- single Rh adatom at a B-type step on Rh(111) with Mg in every other edge site: transition-state theory on r2SCAN+rVV10 with PBEsol's prefactor (remark: this method missed its lab check on barriers; the adatom is metastable, as it's lower once it enters or rearranges the surface; the slab's magnetism may be an artefact; the added element's arrangement is assumed; the prefactor is assumed, and may be tenfold off) exchange-mediated step-descent rate per path, 25 °C 1.4e+06 s⁻¹, exchange-mediated step-descent rate per path, 100 °C 2.5e+07 s⁻¹, exchange-mediated step-descent rate per path, 250 °C 6.5e+08 s⁻¹, exchange-mediated step-descent rate per path, 400 °C 3.9e+09 s⁻¹
- a single Cu adatom at a B step (with a triangular microfacet), with W in every second site of its edge, of Cu(111): transition-state theory on RPBE with PBEsol's prefactor (remark: the same calculation in r2SCAN+rVV10 missed its lab check on barriers; the added element's arrangement is assumed; the prefactor is assumed, and may be tenfold off; only a scale, as the barrier is under 3 kT) exchange-mediated step-descent rate per path, 25 °C 2.3e+11 s⁻¹, exchange-mediated step-descent rate per path, 100 °C 3.6e+11 s⁻¹, exchange-mediated step-descent rate per path, 250 °C 5.8e+11 s⁻¹, exchange-mediated step-descent rate per path, 400 °C 7.7e+11 s⁻¹
- single Ru adatom at a B step (with a triangular microfacet) of Ru(0001), with Ag in every third edge site: transition-state theory on RPBE with PBEsol's prefactor (remark: the same calculation in r2SCAN+rVV10 missed its lab check on barriers; the adatom is metastable, as it's lower once it enters or rearranges the surface; functionals disagree on its spin; the added element's arrangement is assumed; the prefactor is assumed, and may be tenfold off) exchange-mediated step-descent rate per path, 25 °C 190 s⁻¹, exchange-mediated step-descent rate per path, 100 °C 22000 s⁻¹, exchange-mediated step-descent rate per path, 250 °C 4.9e+06 s⁻¹, exchange-mediated step-descent rate per path, 400 °C 9.7e+07 s⁻¹